Calculated properties

According to MACE-MPA-0 (machine-learned potential), AsGaO₂S (#99) (remark: without LO-TO splitting) has a highest zone-center phonon of 555 cm⁻¹.
At the PBEsol level, YPd₂ZnGa₂ (#164) shows an elastic constant C33 of 119.4 GPa, an elastic constant C44 of 34.86 GPa, a Drude plasma energy (mean over directions) of 5.311 eV, a Drude plasma energy (in the basal plane) of 5.714 eV, a Drude plasma energy (along c) of 4.394 eV and a resistivity times mean free path, ρλ (mean over directions) of 12.26 10⁻¹⁶ Ω m².
According to PBEsol, delafossite copper aluminum dioxide (#166) (-2% biaxial strain in the (11-20) plane) has a theoretical band gap of 2.16 eV.
According to LDA, K₃In₂Cl₅ (#139) (remark: doubtful: it includes the strain energy of another functional's geometry) has a formation energy of -1.60 eV per atom.
At the HSE06 level, CaSc2ZrO6 (R3) (+1.2% shear strain between [11-20] and [0001]) shows a theoretical band gap of 6.12 eV.
At the PBEsol+D3(BJ) level, InGa₂N₃ (#156) (+2.4% biaxial strain in the (0001) plane, other dimensions held) shows an energy relative to the unstrained cell of 16.33 meV/atom and a mean in-plane stress, positive in tension of 8.177 GPa.
At the r2SCAN level, Y₄RuAg₃ (#123) shows a volume of 22.7 Å³ per atom.
According to r2SCAN+rVV10, Ca2Pb3O8 (C2/m) (at 5 GPa) has a volume of 14.4 Å³ per atom.
According to r2SCAN, MgCoGe (#129) (+0.75% biaxial strain in the (001) plane) has a volume of 15.3 Å³ per atom.
According to PBEsol on HSE06 bands+SOC, r-boron monosulfide (#166) has an electron mobility at 300 K (mean over directions) of 151.1 cm²/(V s), an electron mobility at 300 K (in the basal plane) of 187.0 cm²/(V s), an electron mobility at 300 K (along c) of 79.39 cm²/(V s), a hole mobility at 300 K (mean over directions) of 169.3 cm²/(V s) and a hole mobility at 300 K (in the basal plane) of 93.15 cm²/(V s).
According to r2SCAN, stannite-type Cu₂ZnSiTe₄ (at 1.5 GPa) (remark: without LO-TO splitting) has a highest zone-center phonon of 357 cm⁻¹.
At the r2SCAN+rVV10 level, 2H-PbI2 (P-3m1) shows a lowest optical phonon at the zone centre (negative if imaginary) of 59.34 cm⁻¹, a mean lattice thermal conductivity at 300 K of 0.856 W/(m K), a lattice thermal conductivity across the c axis at 300 K of 1.067 W/(m K), a lattice thermal conductivity along the c axis at 300 K of 0.436 W/(m K) and a mean lattice thermal conductivity at 300 K with a single isotope of each element of 0.857 W/(m K).
According to MS-PBEl, BaZnSi₃ (#107) has a volume of 20.5 Å³ per atom.
At the PBEsol level, BaHfBi₂ (#166) (-2% biaxial strain in the (0001) plane) shows a volume of 32.1 Å³ per atom.
According to optB86b-vdW, La₂MnFeO₆ (#148) has a density of states within about 0.2 eV of the Fermi level of 0.324 states/eV per atom, a spin polarisation near the Fermi level of -99.99 % and a largest spin moment on one atom of 3.459 μB.
According to SevenNet-l3i5 (machine-learned potential), Rb2AsOF5 (I4mm) has a bulk modulus of 14 GPa.